{"compound": "Co6LiZnGa4", "space_group": "I4/mmm, tetragonal", "system": "+1% biaxial strain in the (100) plane, other dimensions held", "method": "r²SCAN+SOC", "density of states within about 0.4 eV of the Fermi level [states/eV per atom]": 0.674}
{"compound": "Zr4Ti3Al5V4", "space_group": "I4mm", "method": "TM", "density of states within about 0.4 eV of the Fermi level [states/eV per atom]": 1.029}
{"compound": "Cu2ZnSnS4", "space_group": "Ama2, orthorhombic", "system": "+1.6% uniaxial strain along [100]", "method": "r²SCAN", "density of states within about 0.4 eV of the Fermi level [states/eV per atom]": 0.280, "energy relative to the unstrained cell [meV/atom]": 1.004, "uniaxial stress, positive in tension [GPa]": 0.885}
{"compound": "C13H6Te12", "space_group": "P-1, triclinic", "method": "rVV10", "density of states within about 0.4 eV of the Fermi level [states/eV per atom]": 0.126}